Calculated properties

PET-MAD-S 1.6 (machine-learned potential) run on tetragonal Cs2TeAt6 (space group #139) (remark: without LO-TO splitting) finished: top zone-centre optical mode = 130 1/cm
PET-OMat-S (machine-learned potential) run on rhombohedral NiCu5 (space group #155) finished: atomic volume = 11.6 Å3/atom
MGGAC run on tetragonal Sc5HfAu4 (space group #123) finished: D(E) averaged from about 0.2 eV below to about 0.2 eV above E_F = 0.713 states/eV per atom
PET-OMat-S (machine-learned potential) run on rhombohedral Mn2SbBi (space group #166) finished: ΔH_f = 0.24 eV atom⁻¹
r2SCAN+D3(BJ) run on C5H13O3P (space group P21/c), at 2 GPa finished: density = 1.522 g/cm3, mean nearest-neighbour distance = 1.135 Å, minimum first-shell coordination distance d_min of H = 1.017 Å, largest H–ligand distance in the first coordination shell = 1.094 Å, relative volume variation = -13.65 %
evGW0@r2SCAN run on orthorhombic Ca2Ga2O5 (space group #46), (001)-plane biaxial strain: +2% finished: calculated minimum direct energy gap = 4.043 eV
rev-vdW-DF2 run on VPtS4 (space group P2/m), on the lattice of NbPtS4 finished: mean nearest-neighbour distance = 2.398 Å, average distance from the V site to its 6 nearest neighbors = 2.404 Å
BEEF-vdW run on Al2Zr2Se3S3 (space group Pm) finished: ΔH_f = -1.06 eV atom⁻¹
HSE06 run on NbS (space group P-6m2), +0.75% uniaxial strain along [1-100] finished: D(E) averaged from about 0.2 eV below to about 0.2 eV above E_F = 0.514 states/eV per atom, ⟨v_F⟩ = 6.779 10⁵ m/s, strain energy per atom = 0.652 meV per atom, uniaxial stress (tension positive) = 1.778 GPa
BLYP run on trigonal Ba3As2S8 (space group #164), +1.5% (0001) biaxial strain, out-of-plane dimension fixed finished: calculated electronic band gap = 1.25 eV
PBEsol run on tetragonal Y4CSn2 (space group #139) finished: Hill shear modulus = 43.01 GPa, E_Hill = 107.8 GPa, elastic constant C11 = 164.8 GPa, elastic constant C12 = 23.19 GPa, elastic constant C13 = 31.42 GPa, elastic constant C33 = 154.7 GPa
PBEsol run on tetragonal ordered Hf0.5Ti0.5Rh3 (space group #123), (001)-plane biaxial strain: -1.2% finished: atomic volume = 14.1 Å3/atom